First-principles data

[transition-state theory on ωB97M-V//r2SCAN+rVV10] beta-Si3N4 (0001) with 6.0 OH and 6.0 NH groups per nm², H2O adsorbed on a full inhibitor layer of (dimethylamino)trimethylsilane (bound by SiMe3(NMe2) + H* → SiC3H9* + C2H7N; 2.0 per nm²), 1.50 nm² cell, gas at 10 Pa (remark: r2SCAN+rVV10 missed its lab check on layers' densities and losses; the slab has a lower form): lg θ_eq for molecular adsorption at 250 °C, with no reactions considered = -8.3
[transition-state theory on rev-vdW-DF2//r2SCAN+rVV10] a-SiO2 with an OH site density of 4.1 sites/nm², (2,4-dimethylpentadienyl)(ethylcyclopentadienyl)ruthenium adsorbed on a full inhibitor layer of butylphosphonic acid (bound by BuPO3H2 + OH* → PC4H10O3* + H2O; 3.4 per nm²), less one molecule per cell,, 1.45 nm² cell, gas at 10 Pa (remark: not checked against measurements; one patch of a glass that a learned potential made; the slab has a lower form; with estimated vibrations): lg θ_eq for molecular adsorption at 250 °C, with no reactions considered = -7.4
[transition-state theory on optB88-vdW//r2SCAN+rVV10] clean (110) surface of tungsten, tetrakis(dimethylamido)hafnium adsorbed on a full inhibitor layer of acetic acid (bound by AcOH → C2H3O2* + ½ H2; 7.4 per nm²), less one molecule per cell,, 1.48 nm² cell, gas at 10 Pa (remark: not checked against measurements; with estimated vibrations): lg θ_eq for molecular adsorption at 250 °C, with no reactions considered = -9.3
[transition-state theory on rev-vdW-DF2//r2SCAN+rVV10] clean (111) surface of copper, 1,3-diisopropylimidazol-2-ylidene adsorbed, 1.48 nm² cell, gas at 10 Pa (remark: this method missed its lab check on desorption): lg θ_eq for molecular adsorption at 250 °C, with no reactions considered = 0.0
[transition-state theory on r2SCAN+rVV10] clean (0001) surface of ruthenium, HfI4 adsorbed on a full inhibitor layer of trimethoxy(propyl)silane (bound by Si(nPr)(OMe)3 → SiC6H15O3* + ½ H2; 1.9 per nm²), 1.57 nm² cell, gas at 10 Pa (remark: not checked against measurements; with estimated vibrations): lg θ_eq for molecular adsorption at 250 °C, with no reactions considered = -8.4
[transition-state theory on optB88-vdW//r2SCAN+rVV10] a-Al2O3 with an OH site density of 7.2 sites/nm², trichloro(propyl)silane adsorbed, 1.11 nm² cell, gas at 10 Pa (remark: not checked against measurements; includes a surface proton's move; one patch of a glass that a learned potential made; the slab has a lower form): lg θ_eq for molecular adsorption at 250 °C, with no reactions considered = -7.0
[transition-state theory on rev-vdW-DF2//r2SCAN+rVV10] a-HfO2 with an OH site density of 6.7 sites/nm², ZrCl4 adsorbed, 1.19 nm² cell, gas at 10 Pa (remark: not checked against measurements; includes a surface proton's move; one patch of a glass that a learned potential made): lg θ_eq for molecular adsorption at 250 °C, with no reactions considered = 0.0
[transition-state theory on rev-vdW-DF2//r2SCAN+rVV10] bare TiN(100), (2,4-dimethylpentadienyl)(ethylcyclopentadienyl)ruthenium adsorbed on a full inhibitor layer of trimethoxy(propyl)silane (bound by Si(nPr)(OMe)3 → SiC5H13O2* + CH3O*; 1.7 per nm²), 1.78 nm² cell, gas at 10 Pa (remark: not checked against measurements; its electronic state is in doubt; with estimated vibrations): lg θ_eq for molecular adsorption at 250 °C, with no reactions considered = -10.5